We ran DFT (r2SCAN) on Pt<sub>2</sub>S<sub>3</sub>Tl (P-3m1) and found that its volumetric mass density is 8.56 g/cc, its formation energy ΔE<sub>cp</sub> relative to the most competing phases is -38 meV atom⁻¹ and its cohesive energy E<sub>c</sub> is 4.27 eV atom⁻¹.
When AlAsSeZn (Pmn2<sub>1</sub>) is calculated with r2SCAN+rVV10, the volumetric mass density is 4.53 g/cc, the formation energy ΔE<sub>cp</sub> relative to the most competing phases is 2 meV atom⁻¹ and the cohesive energy E<sub>c</sub> is 3.51 eV atom⁻¹.
When O<sub>7</sub>Ta<sub>2</sub>Th (C2/m) is calculated with DFT (r2SCAN), the volumetric mass density is 9.37 g/cc, the formation energy ΔE<sub>cp</sub> relative to the most competing phases is -18 meV atom⁻¹ and the cohesive energy E<sub>c</sub> is 7.61 eV atom⁻¹.
When In<sub>3</sub>Te<sub>2</sub> (R-3m) is calculated with r2SCAN+rVV10, the volumetric mass density is 6.61 g/cc, the formation energy ΔE<sub>cp</sub> relative to the most competing phases is 15 meV atom⁻¹, the cohesive energy E<sub>c</sub> is 2.93 eV atom⁻¹ and the DOS at the Fermi level is 0.33 per eV per atom.
When Sc3CuGa2 (P-3m1) is calculated with DFT (r2SCAN), the volumetric mass density is 5.15 g/cc, the formation energy ΔE<sub>cp</sub> relative to the most competing phases is 32 meV atom⁻¹, the cohesive energy E<sub>c</sub> is 4.15 eV atom⁻¹ and the DOS at the Fermi level is 0.56 per eV per atom.
We ran r2SCAN+U+rVV10 on orthorhombic CuGeO<sub>3</sub> (Pmma) and found that its volumetric mass density is 5.26 g/cc and its formation energy ΔE<sub>cp</sub> relative to the most competing phases is 43 meV atom⁻¹. Experimentally, it has a density of 5.11 g/cm³.
When InMoO<sub>3</sub> (P-1) is calculated with r2SCAN+U, the volumetric mass density is 6.43 g/cc.
When Dy<sub>5</sub>Sb<sub>2</sub> (Cmcm) is calculated with r2SCAN+rVV10, the volumetric mass density is 8.93 g/cc, the formation energy ΔE<sub>cp</sub> relative to the most competing phases is 33 meV atom⁻¹ and the DOS at the Fermi level is 0.87 per eV per atom.
We ran r2SCAN+rVV10 on C<sub>2</sub>GaTi<sub>4</sub> (Cmcm) and found that its volumetric mass density is 5.24 g/cc, its formation energy ΔE<sub>cp</sub> relative to the most competing phases is 36 meV atom⁻¹, its cohesive energy E<sub>c</sub> is 6.27 eV atom⁻¹ and its DOS at the Fermi level is 0.50 per eV per atom.
When NiRh<sub>2</sub>Sn (Fm-3m) is calculated with DFT (r2SCAN), the volumetric mass density is 11.00 g/cc and the cohesive energy E<sub>c</sub> is 4.97 eV atom⁻¹.
When AlGd<sub>3</sub>S<sub>6</sub> (Cmc2<sub>1</sub>) is calculated with DFT (r2SCAN), the volumetric mass density is 4.90 g/cc, the formation energy ΔE<sub>cp</sub> relative to the most competing phases is -15 meV atom⁻¹ and the cohesive energy E<sub>c</sub> is 5.44 eV atom⁻¹.
We ran DFT (r2SCAN) on PaRu<sub>3</sub>Sc<sub>3</sub> (R-3) and found that its volumetric mass density is 8.78 g/cc, its formation energy ΔE<sub>cp</sub> relative to the most competing phases is 175 meV atom⁻¹, its cohesive energy E<sub>c</sub> is 5.77 eV atom⁻¹ and its DOS at the Fermi level is 0.76 per eV per atom.
We ran DFT (r2SCAN) on Ga<sub>3</sub>NiZr<sub>2</sub> (R-3m) and found that its volumetric mass density is 7.72 g/cc, its formation energy ΔE<sub>cp</sub> relative to the most competing phases is 64 meV atom⁻¹, its cohesive energy E<sub>c</sub> is 4.70 eV atom⁻¹ and its DOS at the Fermi level is 0.21 per eV per atom.
When FeIr (R-3m) is calculated with DFT (r2SCAN), the volumetric mass density is 15.49 g/cc, the formation energy ΔE<sub>cp</sub> relative to the most competing phases is 83 meV atom⁻¹, the cohesive energy E<sub>c</sub> is 6.00 eV atom⁻¹ and the DOS at the Fermi level is 0.73 per eV per atom.
When BaIn<sub>6</sub>Ir (P4/mmm) is calculated with DFT (r2SCAN), the volumetric mass density is 8.05 g/cc, the formation energy ΔE<sub>cp</sub> relative to the most competing phases is 27 meV atom⁻¹, the cohesive energy E<sub>c</sub> is 3.35 eV atom⁻¹ and the DOS at the Fermi level is 0.35 per eV per atom.
When GeIO<sub>6</sub>Rb (P312) is calculated with r2SCAN+rVV10, the volumetric mass density is 4.56 g/cc, the formation energy ΔE<sub>cp</sub> relative to the most competing phases is 28 meV atom⁻¹ and the cohesive energy E<sub>c</sub> is 3.81 eV atom⁻¹.
When K<sub>2</sub>O<sub>6</sub>Si<sub>2</sub>Zn (C222<sub>1</sub>) is calculated with r2SCAN+rVV10, the volumetric mass density is 3.19 g/cc, the formation energy ΔE<sub>cp</sub> relative to the most competing phases is -19 meV atom⁻¹ and the cohesive energy E<sub>c</sub> is 5.36 eV atom⁻¹.
We ran DFT (r2SCAN) on InLa<sub>2</sub>O<sub>2</sub> (I4/mmm) and found that its volumetric mass density is 5.93 g/cc, its formation energy ΔE<sub>cp</sub> relative to the most competing phases is 20 meV atom⁻¹ and its cohesive energy E<sub>c</sub> is 5.85 eV atom⁻¹.
We ran r2SCAN+rVV10 on InS<sub>2</sub>Tl-III and found that its volumetric mass density is 6.71 g/cc, its formation energy ΔE<sub>cp</sub> relative to the most competing phases is -32 meV atom⁻¹ and its cohesive energy E<sub>c</sub> is 3.49 eV atom⁻¹.
When Sr2RuN2 (I4/mmm) is calculated with DFT (r2SCAN), the volumetric mass density is 5.26 g/cc, the formation energy ΔE<sub>cp</sub> relative to the most competing phases is 61 meV atom⁻¹, the cohesive energy E<sub>c</sub> is 4.50 eV atom⁻¹ and the DOS at the Fermi level is 0.12 per eV per atom.
We ran DFT (r2SCAN) on CsAlS2 (C2/c) and found that its volumetric mass density is 3.28 g/cc, its formation energy ΔE<sub>cp</sub> relative to the most competing phases is 15 meV atom⁻¹ and its cohesive energy E<sub>c</sub> is 4.09 eV atom⁻¹.
We ran DFT (r2SCAN) on ZnAl2 (P-3m1) and found that its volumetric mass density is 4.27 g/cc, its formation energy ΔE<sub>cp</sub> relative to the most competing phases is 24 meV atom⁻¹, its cohesive energy E<sub>c</sub> is 2.86 eV atom⁻¹ and its DOS at the Fermi level is 0.33 per eV per atom.
We ran DFT (r2SCAN) on GaMnNi<sub>3</sub> (C2/c) and found that its volumetric mass density is 8.61 g/cc, its formation energy ΔE<sub>cp</sub> relative to the most competing phases is 51 meV atom⁻¹, its cohesive energy E<sub>c</sub> is 4.28 eV atom⁻¹ and its DOS at the Fermi level is 0.53 per eV per atom.
When Cl<sub>3</sub>Pb<sub>2</sub>Pr<sub>4</sub> (P-3m1) is calculated with rev-vdW-DF2, the volumetric mass density is 6.55 g/cc, the formation energy ΔE<sub>cp</sub> relative to the most competing phases is 144 meV atom⁻¹ and the DOS at the Fermi level is 0.28 per eV per atom.
When SZnZr<sub>3</sub> (Cmcm) is calculated with DFT (r2SCAN), the volumetric mass density is 6.26 g/cc, the formation energy ΔE<sub>cp</sub> relative to the most competing phases is 8 meV atom⁻¹, the cohesive energy E<sub>c</sub> is 5.18 eV atom⁻¹ and the DOS at the Fermi level is 0.86 per eV per atom.
When Sc3Ir3Ge2B (P-62m) is calculated with DFT (r2SCAN), the volumetric mass density is 10.59 g/cc, the formation energy ΔE<sub>cp</sub> relative to the most competing phases is 34 meV atom⁻¹, the cohesive energy E<sub>c</sub> is 6.24 eV atom⁻¹ and the DOS at the Fermi level is 0.30 per eV per atom.
We ran DFT (r2SCAN) on rock-salt InP (Fm-3m) and found that its volumetric mass density is 5.84 g/cc, its formation energy ΔE<sub>cp</sub> relative to the most competing phases is 277 meV atom⁻¹, its cohesive energy E<sub>c</sub> is 2.99 eV atom⁻¹ and its DOS at the Fermi level is 0.56 per eV per atom. In experiments on InP (F-43m), the cohesive energy is 630 kJ/mol (heats of formation). In experiments on InP (cubic -43m, F-43m), the density is 4787 kg/m³, or 4.787 g/cm³.
When O<sub>20</sub>Sn<sub>9</sub>Ti (C2/m) is calculated with DFT (r2SCAN), the volumetric mass density is 6.67 g/cc, the formation energy ΔE<sub>cp</sub> relative to the most competing phases is 11 meV atom⁻¹ and the cohesive energy E<sub>c</sub> is 5.03 eV atom⁻¹.
We ran DFT (r2SCAN) on tetragonal DyNi₄P₂ (P4₂/mnm, tetragonal) and found that its volumetric mass density is 8.59 g/cc, its formation energy ΔE<sub>cp</sub> relative to the most competing phases is 7 meV atom⁻¹ and its DOS at the Fermi level is 0.71 per eV per atom.
We ran DFT (r2SCAN) on Al2MoO6 (P42/mnm) and found that its volumetric mass density is 4.73 g/cc, its formation energy ΔE<sub>cp</sub> relative to the most competing phases is 60 meV atom⁻¹ and its cohesive energy E<sub>c</sub> is 6.03 eV atom⁻¹.
When Sc3Be2Si4 (C2/m) is calculated with DFT (r2SCAN), the volumetric mass density is 3.17 g/cc, the formation energy ΔE<sub>cp</sub> relative to the most competing phases is -19 meV atom⁻¹, the cohesive energy E<sub>c</sub> is 4.89 eV atom⁻¹ and the DOS at the Fermi level is 0.29 per eV per atom.
When BeMgP<sub>4</sub>Si<sub>2</sub> (I-4) is calculated with DFT (r2SCAN), the volumetric mass density is 2.36 g/cc, the formation energy ΔE<sub>cp</sub> relative to the most competing phases is 54 meV atom⁻¹ and the cohesive energy E<sub>c</sub> is 3.98 eV atom⁻¹.